We ran AM05 on GaAlSb2 in Pmm2 and found that its hole eff. mass (directional harmonic avg.) is 0.103 m0. When Ca2SnGeCl8 in P-1 is calculated with rVV10 (remark: doubtful), the hole eff. mass (directional harmonic avg.) is 1.265 m0.